DFT results

crystal  system  method  remark  result
amorphous Si<sub>3</sub>N<sub>4</sub>, surface groups: 4.3 NH<sub>2</sub>/nm² + 4.3 NH/nm²  phenol adsorbed, 1.16 nm² cell  HSE06-D3(BJ)//r2SCAN+rVV10  not checked against measurements; one patch of a glass that a learned potential made; the slab has a lower form  non-dissociative adsorption energy (negative if bound) -1.19 eV
polar orthorhombic (Pca21) ZrO2 with Y on 6.25% of the cation sites and compensating vacancies on 1.56% of the O sites  (001) film at -1% biaxial strain, one quasi-random Zr30Y2O63 cell, uniform polarization reversal with oxygen crossing the cation planes, through Pbcm  DFT-PBEsol  not checked against measurements  energy barrier to polarisation reversal, ΔE<sub>b</sub> 136.1 meV per formula unit; E<sub>reversed</sub> − E<sub>initial</sub> (dopants fixed in place) 2.1 meV per formula unit; spontaneous polarisation along c, taken as half the switched charge 66.1 μC/cm²
non-crystalline In–Ga–Zn oxide with [In]:[Ga]:[Zn] = 2:2:1  O atom (bonded to 1 In and 2 Ga; 3.81 Å from the defect) at interstitial H (charge +1; as a hydroxyl; nearest metals Ga at 2.4 Å, In at 2.5 Å, Ga at 2.5 Å, Zn at 2.6 Å and Ga at 2.9 Å)  DFT-r2SCAN  such values missed their lab check; a learned potential made the glass  electric quadrupole coupling constant C_Q of the O-17 nucleus 4.09 MHz; electric field gradient asymmetry parameter 0.40
gaseous GaH2Me⁺  doublet, cation of: dihydrido(methyl)gallium  ωB97X-D3(BJ)  -  q<sub>Hirshfeld</sub>(Ga) 0.74 e; Hirshfeld charge of each terminal hydrogen attached directly to the central gallium -0.02 e; Hirshfeld (stockholder) charge of the coordinated methyl group 0.30 e; Ga Hirshfeld spin population 0.20; Hirshfeld spin population on each terminal H atom bonded to the central Ga 0.04; Hirshfeld spin population ρ<sub>s</sub>(CH₃) 0.73
H loss from SiH<sub>3</sub>Cl* to give SiH<sub>2</sub>Cl* and H* on the Si-terminated (111) facet of CoSi<sub>2</sub> already carrying 16.1 Si adatoms per nm²  1.12 nm² cell  r2SCAN+rVV10//rev-vdW-DF2  not checked against measurements  reaction energy with each species adsorbed separately -1.08 eV
wurtzite AlN with Si on 18.8% of the cation sites and compensating vacancies on 6.25% of the cation sites  stress-free, one quasi-random Al36Si9N48 cell  DFT (LDA)  not checked against measurements  a 3.061 Å; unit-cell parameter c 4.914 Å
gaseous Rh(C5Me5)  name: (pentamethylcyclopentadienyl)rhodium  binary-encounter-Bethe (BEB) theory on Hartree-Fock orbitals with an ωB97M-V threshold  not checked against measurements; Hartree-Fock's electronic state may differ from DFT's  Maxwellian electron-impact ionization rate coefficient at T<sub>e</sub> = 2 eV 2.8e-15 m³/s; Maxwellian electron-impact ionization rate coefficient at T<sub>e</sub> = 3 eV 1.3e-14 m³/s; Maxwellian electron-impact ionization rate coefficient at T<sub>e</sub> = 5 eV 5.6e-14 m³/s; Maxwellian electron-impact ionization rate coefficient at T<sub>e</sub> = 10 eV 2.4e-13 m³/s
non-crystalline In–Ga–Zn oxide with [In]:[Ga]:[Zn] = 4:1:1  In atom (bonded to 5 O at 2.06 to 2.19 Å) (the higher in coupling of 2 such), defect-free, quenched sample 1  DFT-r2SCAN  such values missed their lab check, which had only other elements; a learned potential made the glass  ¹¹⁵In NMR quadrupolar coupling parameter C_Q 230 MHz; electric field gradient asymmetry parameter 0.57